Simulation summary

Calculations on the reaction MoO2Cl2* → MoO2Cl* + Cl* on Mo(110) precovered with 7.1 CO per nm² (1.12 nm² cell) with optB88-vdW//rev-vdW-DF2 (remark: the same calculation in rev-vdW-DF2 missed its lab check on clean surfaces' barriers; it may split as it lands) yield an activation energy (E_a) relative to the adsorbed reactant state of 0.10 eV. Calculations on a free-standing (001) film of 6 cation layers cut from monoclinic (P21/c) ZrO2 (2×1 cell, bare, doped with 2 Dy for Zr and 1 O vacancy per 54 Å² cell, dopants in the second cation layer) with LDA on r²SCAN+rVV10 geometries (remark: not checked against measurements; includes a lasting rearrangement of the host) yield a Dy solution energy with bixbyite Dy2O3 as the Dy source and monoclinic ZrO2 as the sink of -0.107 eV per Dy and a doping-induced shift of the dopant-side vacuum level relative to the far-side vacuum level of -0.50 eV. Calculations on ruthenium substituting for gallium in Al3GaP4 [P-43m, no. 215] (an ordered alloy) with r²SCAN with HSE06 band edges (remark: less sure for a partly filled d or f shell; a charge may not be stable) yield a trap level E_t − E_v (-/2-) of 2.24 eV and a trap depth E_c − E_t (-/2-) of 0.07 eV. Calculations on the reaction Cu(iPr-amd)* → Cu(CH3CH(CH2)NC(CH3)NCH(CH3)CH3)* + H* on Al-terminated θ-CuAl2(001) precovered with 2.7 CH3CH(CH2)CH3 per nm² (1.83 nm² cell, iPr-amd: N,N'-diisopropylacetamidinate) with harmonic transition-state theory on rev-vdW-DF2 (remark: this method missed its lab check on clean surfaces' barriers; the surface itself rearranges; the layer rearranges into a lower form than its reference; counts from the reactant's rearranged layer; the search may have missed a lower arrangement of the layer; may be too fast, as any rise to the separated fragments isn't counted) yield a log10(k_1/s⁻¹), forward step, T = 200 °C of -4.7, a log10(k_1/s⁻¹), forward step, T = 300 °C of -1.7 and a log10(k_1/s⁻¹), forward step, T = 400 °C of 0.4. Calculations on an O atom (bonded to 2 In and 1 Ga; 3.70 Å from the defect) at an O vacancy holding one H (charge -1; as H on metal; the missing O was bonded to 4 In; nearest metals In at 2.1 Å, In at 2.2 Å, In at 2.3 Å, In at 2.4 Å and Ga at 2.7 Å) in amorphous InGaO_x (In/Ga = 2/1) with LAK on r²SCAN geometries (remark: such values missed their lab check; a learned potential made the glass; it may ionize in a larger cell; metals trap two of the electrons, and in HSE06 such forms are almost never as stable as charge +1) yield an oxygen-17 quadrupolar coupling C_Q of 4.71 MHz. With harmonic transition-state theory on rev-vdW-DF2, we obtain for the reaction Me-amd* + O* → CH3NC(CH3)NCH2* + OH* on Co(0001) (Me-amd: N,N'-dimethylacetamidinate) (remark: this method missed its lab check on barriers) a log10 of the forward rate coefficient in s⁻¹ per surface site at 200 °C, for unit coverages of the reactants of 1.3, a log10 of the forward rate coefficient in s⁻¹ per surface site at 300 °C, for unit coverages of the reactants of 3.4, a log10 of the forward rate coefficient in s⁻¹ per surface site at 400 °C, for unit coverages of the reactants of 4.8 and a log10 of the site-normalized backward rate constant in s⁻¹ at unit coverages, 300 °C of 4.6. With DD-r²SCAN, we obtain for P on O's site in beta-Ga2O3 [C2/m] (on the O site with 4 Ga neighbours at a mean 2.01 Å, net spin 1 μB at charge +4 and 0 μB at charge +3) (remark: it has rearranged away from the named sites; one charge is never the lowest (negative U); the same atoms are lower as another defect; an unsure charge correction; such values missed their lab check) a relaxation energy in charge state +4, from the equilibrium geometry of charge state +3 of 1.40 eV and a relaxation energy in charge state +3, from the equilibrium geometry of charge state +4 of 1.97 eV. Calculations on a defect pair of antisite carbon on the silicon sublattice and vanadium substituting for silicon in 4H-SiC [P63mc, no. 186] (4H polytype, charge +1, Cs symmetry, local vibrational mode: the 3rd highest of 6 found about its light atoms, in a phonon gap) with PBEsol at r²SCAN's lattice (remark: its lab check passed, but had no case like this; the defect has a further local mode, which wasn't calculated) yield a ν_harm of 713 1/cm.